Simulation summary

| Formula | System | Functional | Remark | Result |
|---|---|---|---|---|
| low-density a-InGaZnO4 (ρ = 5.24 g/cm³) | In atom (bonded to 5 O; 3.47 Å from the defect) at interstitial H (charge -1; as a hydroxyl; nearest metals Zn at 2.4 Å, Zn at 2.4 Å, Ga at 2.6 Å, In at 2.9 Å and In at 3.5 Å) | DFT (r2SCAN) | not checked against measurements; a learned potential made the glass; it may ionize in a larger cell; metals trap two of the electrons, and in HSE06 such forms are almost never as stable as charge +1; without the cell's charged background, about 0.2 eV higher per unit of positive charge; with the core hole its sign may differ | initial-state In 1s core-level binding energy shift relative to the In average in the defect-free film 0.03 eV; initial-state indium 1s core-electron binding energy minus that of the same atom without the defect -0.18 eV |
| amorphous SiO2 with 4.1 OH per nm² | etch step (*O)2SiF2 + HF(g) + H2O(g) → (*O)SiF3 + *OH + H2O(g) (HF breaking the Si-O back bond, with H2O as the proton's relay; once the site has reacted with 1 HF), at a site where one Si atom starts bonded to F at 1.57, F at 1.58, O at 1.59, O at 1.61 Å, 1.45 nm² cell | ωB97M-V//r²SCAN+rVV10 | r2SCAN+rVV10 missed its lab check on barriers; one patch of a glass that a learned potential made; one site of one small amorphous model; the surface is metastable, as it has a lower form | energy barrier from the adsorbed state 0.58 eV; transition state energy with respect to the separated reactants -0.74 eV; ETS − E_products(ads) 0.36 eV; overall energy barrier, desorption included (largest energy rise from any state to any later state) 0.72 eV |
| amorphous HfO2 with 6.7 OH per nm² | reaction O-H* + HfCp2Me2 → O-Hf(C5H5)Me2* + CpH (HfCp2Me2 = bis(cyclopentadienyl)dimethylhafnium) at a full inhibitor layer of bis(dimethylamino)dimethylsilane (bound by SiMe2(NMe2)2 + H* → SiC4H12N* + C2H7N; 1.7 per nm²), less one molecule per cell,, 1.19 nm² cell, gas at 10 Pa | transition-state theory on optB88-vdW//r²SCAN+rVV10 | not checked against measurements; from a constrained structure, not a true saddle; one patch of a glass that a learned potential made; with estimated vibrations | log10(k/s⁻¹) from the adsorbed state at 250 °C -6.6 |